Simulation summary

Q: What does r2SCAN give for LaInS2 (space group R3m)?
A: The conduction-band effective mass is 1.48 m_0.

Q: What does LAK give for tetragonal CdLiCsS2 (space group No. 119)?
A: The conduction-band effective mass is 0.29 m_0.

Task: estimate the r2SCAN result for Be4Se3O (space group P-43m).
Answer: conduction-band effective mass 0.39 m_0

Task: estimate the AK13 result for trigonal GaIn5Sb6 (space group No. 157) (remark: doubtful: the gap is so narrow that the bands may be inverted).
Answer: conduction-band effective mass 0.02 m_0

Q: What does r2SCAN give for BaSO4 (space group I41/amd)?
A: The conduction-band effective mass is 0.53 m_0.

Task: estimate the PBEsol result for trigonal YCaLiF6 (space group No. 143).
Answer: conduction-band effective mass 0.71 m_0

Task: estimate the PBEsol result for rhombohedral ordered RbIBr1.5Cl0.5 (space group No. 160).
Answer: conduction-band effective mass 0.94 m_0

Task: estimate the PBEsol+U+D3(BJ) result for K5CuO4 (space group C2/m) (remark: doubtful).
Answer: conduction-band effective mass 7.04 m_0